Calculated properties

[r2SCAN with HSE06 band edges] 3C-SiC (F-43m), interstitial Pt (remark: a lower state may be missing): 0–0 transition energy for electron capture starting from charge state +2 = 1.30 eV, relaxation energy for electron capture in charge state +2 = 0.55 eV, mean phonon energy ħω for electron capture at q = +2 = 66 meV, classical barrier for nonradiative electron capture in the +2 charge state = 0.26 eV, FWHM at 300 K of the luminescence from electron capture by a centre of charge +2 = 0.48 eV
[r2SCAN with HSE06 band edges] ferroelectric LiNbO3, substitutional Mo impurity at the Li site (remark: an unsure finite-size correction): ZPL energy for hole capture by the +4 charge state = 2.70 eV, lattice reorganization energy λ (h⁺ capture, initial q = +4) = 1.02 eV, mean phonon energy of the q → q + 1 hole-capture transition with q = +4 = 72 meV, lower-bound estimate of the Huang–Rhys parameter S for hole trapping in charge state +4 = 14.2, ΔEb (classical, nonradiative hole capture, q = +4) = 0.69 eV, PL band width W(300 K) for hole capture by the +4 state = 0.68 eV
[r2SCAN+rVV10 with HSE06 band edges] B3 AlSb, P in an interstitial position (remark: a lower state may be missing; a charge may not be stable): 0–0 transition energy for electron capture starting from charge state 0 = 1.02 eV, relaxation energy for electron capture in charge state 0 = 0.19 eV, mean phonon energy ħω for electron capture at q = 0 = 31 meV, lower bound on the Huang–Rhys factor S for electron capture in charge state 0 = 6.1, classical barrier for nonradiative electron capture in the 0 charge state = 0.91 eV, FWHM at 300 K of the luminescence from electron capture by a centre of charge 0 = 0.25 eV
[DD-RSH-CAM] 2H-MoSe2, substitutional La impurity at the Mo site (remark: the carriers may be the host's own; not converged with the cell's size; this method missed its lab check on levels): 0–0 transition energy for electron capture starting from charge state 0 = 0.98 eV, relaxation energy for electron capture in charge state 0 = 0.03 eV, PL band maximum ħω_max for radiative capture of a CBM electron in charge state 0 = 0.95 eV, FWHM at 300 K of the luminescence from electron capture by a centre of charge 0 = 0.09 eV
[r2SCAN with HSE06 band edges] YAG (Y3Al5O12) (Ia-3d), interstitial As (remark: a lower state may be missing; an unsure finite-size correction): 0–0 transition energy for electron capture starting from charge state +5 = 4.40 eV, relaxation energy for electron capture in charge state +5 = 2.54 eV, mean phonon energy ħω for electron capture at q = +5 = 53 meV, classical barrier for nonradiative electron capture in the +5 charge state = 0.34 eV, FWHM at 300 K of the luminescence from electron capture by a centre of charge +5 = 0.98 eV
[r2SCAN with HSE06 band edges + a polaron self-interaction correction] HfZrO4 (P-1), La on Zr's site, an ordered alloy (remark: a charge may not be stable; this method missed its lab check on levels): 0–0 transition energy for electron capture starting from charge state 0 = 4.37 eV, relaxation energy for electron capture in charge state 0 = 1.23 eV, mean phonon energy ħω for electron capture at q = 0 = 67 meV, lower bound on the Huang–Rhys factor S for electron capture in charge state 0 = 18.3, classical barrier for nonradiative electron capture in the 0 charge state = 2.01 eV, FWHM at 300 K of the luminescence from electron capture by a centre of charge 0 = 0.73 eV
[HSE06] monoclinic ordered Ga0.125Al0.875N (Cm), substitutional Be impurity at the Ga site, chemically ordered alloy (remark: not checked against measurements): 0–0 transition energy for electron capture starting from charge state 0 = 4.20 eV, relaxation energy for electron capture in charge state 0 = 1.17 eV, mean phonon energy ħω for electron capture at q = 0 = 64 meV, lower bound on the Huang–Rhys factor S for electron capture in charge state 0 = 18.4, classical barrier for nonradiative electron capture in the 0 charge state = 1.95 eV, PL band maximum ħω_max for radiative capture of a CBM electron in charge state 0 = 3.03 eV
[r2SCAN+rVV10 with HSE06 band edges] 2H-MoS2, substitutional Mg impurity at the Mo site: ZPL energy for hole capture by the -2 charge state = 0.92 eV, lattice reorganization energy λ (h⁺ capture, initial q = -2) = 0.03 eV, PL band width W(300 K) for hole capture by the -2 state = 0.10 eV
[r2SCAN with HSE06 band edges] ferroelectric orthorhombic ZrO2, substitutional As impurity at the O site, at the 4a Wyckoff position with 3 Zr + 1 O neighbours, average distance 2.23 Å (remark: a charge may not be stable; this method missed its lab check on levels): ZPL energy for hole capture by the -1 charge state = 3.24 eV, lattice reorganization energy λ (h⁺ capture, initial q = -1) = 0.81 eV, mean phonon energy of the q → q + 1 hole-capture transition with q = -1 = 58 meV, lower-bound estimate of the Huang–Rhys parameter S for hole trapping in charge state -1 = 14.0, ΔEb (classical, nonradiative hole capture, q = -1) = 1.81 eV, PL band width W(300 K) for hole capture by the -1 state = 0.57 eV
[HSE06] C-type Y2O3, N in an interstitial position (remark: a lower state may be missing; this method missed its lab check on levels): ZPL energy for hole capture by the -1 charge state = 3.00 eV, lattice reorganization energy λ (h⁺ capture, initial q = -1) = 1.47 eV, mean phonon energy of the q → q + 1 hole-capture transition with q = -1 = 77 meV, lower-bound estimate of the Huang–Rhys parameter S for hole trapping in charge state -1 = 19.1, ΔEb (classical, nonradiative hole capture, q = -1) = 0.40 eV, emission peak energy for radiative hole capture in charge state -1 = 1.53 eV
[r2SCAN with HSE06 band edges + a polaron self-interaction correction] alpha-AlF3 (R-3c), substitutional Y impurity at the Al site: 0–0 transition energy for electron capture starting from charge state +1 = 8.60 eV, relaxation energy for electron capture in charge state +1 = 2.48 eV, mean phonon energy ħω for electron capture at q = +1 = 62 meV, lower bound on the Huang–Rhys factor S for electron capture in charge state +1 = 39.8, classical barrier for nonradiative electron capture in the +1 charge state = 3.77 eV, FWHM at 300 K of the luminescence from electron capture by a centre of charge +1 = 1.01 eV
[DD-RSH-CAM] wurtzite GaN (P63mc), substitutional Ta impurity at the Ga site: ZPL energy for hole capture by the +1 charge state = 3.39 eV, lattice reorganization energy λ (h⁺ capture, initial q = +1) = 0.66 eV, mean phonon energy of the q → q + 1 hole-capture transition with q = +1 = 85 meV, lower-bound estimate of the Huang–Rhys parameter S for hole trapping in charge state +1 = 7.7, ΔEb (classical, nonradiative hole capture, q = +1) = 2.83 eV, emission peak energy for radiative hole capture in charge state +1 = 2.73 eV
[r2SCAN with HSE06 band edges] zincblende CdS (F-43m), C in an interstitial position (remark: a lower state may be missing; an unsure finite-size correction): 0–0 transition energy for electron capture starting from charge state +3 = 1.27 eV, relaxation energy for electron capture in charge state +3 = 1.36 eV
[HSE06] MgAl2O4 spinel (Fd-3m), interstitial N (remark: a lower state may be missing; this method missed its lab check on levels): ZPL energy for hole capture by the -1 charge state = 3.76 eV, lattice reorganization energy λ (h⁺ capture, initial q = -1) = 1.75 eV, mean phonon energy of the q → q + 1 hole-capture transition with q = -1 = 86 meV, lower-bound estimate of the Huang–Rhys parameter S for hole trapping in charge state -1 = 20.2, ΔEb (classical, nonradiative hole capture, q = -1) = 0.58 eV, emission peak energy for radiative hole capture in charge state -1 = 2.01 eV
[DD-RSH-CAM] B-Nb2O5 (C2/c), interstitial B (remark: a lower state may be missing; this method missed its lab check on levels): ZPL energy for hole capture by the +2 charge state = 3.88 eV, lattice reorganization energy λ (h⁺ capture, initial q = +2) = 0.92 eV, mean phonon energy of the q → q + 1 hole-capture transition with q = +2 = 96 meV, lower-bound estimate of the Huang–Rhys parameter S for hole trapping in charge state +2 = 9.7, ΔEb (classical, nonradiative hole capture, q = +2) = 2.36 eV, emission peak energy for radiative hole capture in charge state +2 = 2.95 eV
[r2SCAN with HSE06 band edges] orthorhombic HfO2 (Pca21), substitutional S impurity at the O site, at the 4a Wyckoff position with 3 Hf + 1 O neighbours, average distance 2.21 Å: 0–0 transition energy for electron capture starting from charge state +2 = 3.99 eV, relaxation energy for electron capture in charge state +2 = 2.84 eV, mean phonon energy ħω for electron capture at q = +2 = 47 meV, lower bound on the Huang–Rhys factor S for electron capture in charge state +2 = 60.2, classical barrier for nonradiative electron capture in the +2 charge state = 0.12 eV, FWHM at 300 K of the luminescence from electron capture by a centre of charge +2 = 1.01 eV
[HSE06] beta-Si3N4, Au in an interstitial position (remark: a lower state may be missing; a charge may not be stable; this method missed its lab check on levels): ZPL energy for hole capture by the 0 charge state = 3.30 eV, lattice reorganization energy λ (h⁺ capture, initial q = 0) = 0.88 eV, mean phonon energy of the q → q + 1 hole-capture transition with q = 0 = 73 meV, lower-bound estimate of the Huang–Rhys parameter S for hole trapping in charge state 0 = 12.1, ΔEb (classical, nonradiative hole capture, q = 0) = 1.66 eV, emission peak energy for radiative hole capture in charge state 0 = 2.42 eV
[HSE06] zincblende GaSb (F-43m), Ni in an interstitial position (remark: an unsure finite-size correction; a lower state may be missing; this method missed its lab check on levels): 0–0 transition energy for electron capture starting from charge state +1 = 0.59 eV, relaxation energy for electron capture in charge state +1 = 0.14 eV, mean phonon energy ħω for electron capture at q = +1 = 21 meV, lower bound on the Huang–Rhys factor S for electron capture in charge state +1 = 6.5, classical barrier for nonradiative electron capture in the +1 charge state = 0.37 eV, PL band maximum ħω_max for radiative capture of a CBM electron in charge state +1 = 0.45 eV
[r2SCAN with HSE06 band edges] orthorhombic Si2ON2 (Cmc21), substitutional C impurity at the Si site (remark: an unsure finite-size correction): ZPL energy for hole capture by the -2 charge state = 5.12 eV, lattice reorganization energy λ (h⁺ capture, initial q = -2) = 2.08 eV, mean phonon energy of the q → q + 1 hole-capture transition with q = -2 = 84 meV, lower-bound estimate of the Huang–Rhys parameter S for hole trapping in charge state -2 = 24.8, ΔEb (classical, nonradiative hole capture, q = -2) = 1.11 eV, PL band width W(300 K) for hole capture by the -2 state = 1.02 eV
[DD-RSH-CAM] CuAu-ordered Ga0.5Al0.5As (P-4m2), substitutional Cu impurity at the Al site, chemically ordered alloy (remark: may be too deep; this method missed its lab check on levels): 0–0 transition energy for electron capture starting from charge state -1 = 0.72 eV, relaxation energy for electron capture in charge state -1 = 0.14 eV, mean phonon energy ħω for electron capture at q = -1 = 26 meV, lower bound on the Huang–Rhys factor S for electron capture in charge state -1 = 5.5, classical barrier for nonradiative electron capture in the -1 charge state = 0.59 eV, PL band maximum ħω_max for radiative capture of a CBM electron in charge state -1 = 0.58 eV
[HSE06] zinc-blende GeSi (F-43m), Se on Ge's site: 0–0 transition energy for electron capture starting from charge state +2 = 0.68 eV
[DD-RSH-CAM] alpha-Al2O3 (R-3c), substitutional Ru impurity at the Al site: ZPL energy for hole capture by the -1 charge state = 5.54 eV, lattice reorganization energy λ (h⁺ capture, initial q = -1) = 1.14 eV, mean phonon energy of the q → q + 1 hole-capture transition with q = -1 = 93 meV, lower-bound estimate of the Huang–Rhys parameter S for hole trapping in charge state -1 = 12.2, ΔEb (classical, nonradiative hole capture, q = -1) = 4.26 eV, emission peak energy for radiative hole capture in charge state -1 = 4.40 eV
[HSE06] tetragonal perovskite BaTiO3, substitutional Cl impurity at the O site, substitutional site 1b, coordination number 2 with Ti ligands, mean bond length at the site 2.05 Å (remark: the perfect host is probably unstable at 0 K; this method missed its lab check on levels): ZPL energy for hole capture by the 0 charge state = 3.18 eV, lattice reorganization energy λ (h⁺ capture, initial q = 0) = 0.77 eV, mean phonon energy of the q → q + 1 hole-capture transition with q = 0 = 79 meV, lower-bound estimate of the Huang–Rhys parameter S for hole trapping in charge state 0 = 9.8, ΔEb (classical, nonradiative hole capture, q = 0) = 1.89 eV, emission peak energy for radiative hole capture in charge state 0 = 2.41 eV
[HSE06] tungstenite (WS2) (P63/mmc), P in an interstitial position (remark: a lower state may be missing; this method missed its lab check on levels): 0–0 transition energy for electron capture starting from charge state 0 = 1.44 eV, relaxation energy for electron capture in charge state 0 = 0.08 eV, mean phonon energy ħω for electron capture at q = 0 = 40 meV, lower bound on the Huang–Rhys factor S for electron capture in charge state 0 = 2.0, classical barrier for nonradiative electron capture in the 0 charge state = 5.94 eV, PL band maximum ħω_max for radiative capture of a CBM electron in charge state 0 = 1.36 eV